Calculated properties

B3LYP-D4/C-PCM run on the third transition state in the aqueous cleavage of the Ti-O bond of Ti(OH)3-OSi(OH)3 (a cluster model of a silicate of Ti) by H2O2 (keeping its O-O bond), 3 further explicit waters, etchant at 1 mol/L, a path on which the metal first binds the new group; at this point: H transfer finished: length of the Ti–O bond to the leaving group = 1.893 angstrom, unsigned wavenumber of the imaginary mode = 406 cm^-1
B3LYP-D4/C-PCM run on the intermediate in the aqueous cleavage of the Ti-O bond of Ti(OH)3-OTi(OH)3 (a cluster model of TiO2) by F⁻, 6 further explicit waters, etchant at 1 mol/L, a path on which the metal first binds the new group; at this point: with the bond whole and a new group other than water on the metal finished: length of the Ti–O bond to the leaving group = 1.765 angstrom, interatomic distance between Ti and F in the new bond = 1.850 angstrom, angle between the newly bound group and the leaving group at the reaction center = 101 degrees
B3LYP-D4/C-PCM run on third transition state in the aqueous cleavage of the Ti-O bond of Ti(OSiH3)2(OH)-OSiH3 (a cluster model of a silicate of Ti) by HF with H3O⁺, 3 further explicit waters, etchant at 1 mol/L, its parts already together, a path on which the metal first binds the new group; at this point: Ti-O breaks finished: length of the Ti–O bond to the leaving group = 3.430 angstrom, unsigned wavenumber of the imaginary mode = 61 cm^-1
B3LYP-D4/C-PCM run on the first transition state in the aqueous cleavage of the Ti-O bond of Ti(OH)2F-OTi(OH)3 (a cluster model of TiO2) by H2O2 (keeping its O-O bond), 3 further explicit waters, etchant at 1 mol/L, a path on which the metal first binds the new group; at this point: Ti-O forms and H transfer finished: length of the Ti–O bond to the leaving group = 1.867 angstrom, unsigned wavenumber of the imaginary mode = 644 cm^-1, incipient Ti–O bond length = 2.244 angstrom, angle between the forming bond and the leaving-group bond = 85 degrees